Simulation summary

formula  space group  theory  result
In2O2(C4O4)  C2/m  r2SCAN+rVV10  ε(0) 10.0
Ir3O6(O2)  P2/m  r2SCAN, for the best-conducting or the mean polarisation  energy of the first plasmon for the polarisation of highest conductivity or averaged over polarisations 10.91 eV
NaLaGeS4  P21  DFT-r2SCAN  D_calc 3.32 g/cm3; decomposition energy (negative if stable) 9 meV atom⁻¹; crystal binding energy relative to isolated atoms 4.38 eV per atom
Nb-Ni-Ga compound NbNi4Ga4  P63/mmc, No. 194  DFT-r2SCAN  bulk modulus B_0 163 GPa
α-NaBH4  F-43m, No. 216  DFT-r2SCAN  net magnetization 0.00 μ_B/atom
LaBr4O2(ClO2)  P-1, No. 2  r2SCAN+rVV10  lowest zone-center optical phonon frequency 12 1/cm; max. Gamma-point phonon frequency (incl. LO/TO splitting) 839 1/cm
potassium calcium beryllium arsenide KCaBe4As4  Cmmm, No. 65  DFT-r2SCAN  formation enthalpy -0.54 eV per atom
bismuth niobium sulfide BiNbS2  R3m, No. 160  DFT-r2SCAN  D_calc 6.93 g/cm3; decomposition energy (negative if stable) 52 meV atom⁻¹; crystal binding energy relative to isolated atoms 4.57 eV per atom; Fermi-level density of states 0.30 per eV per atom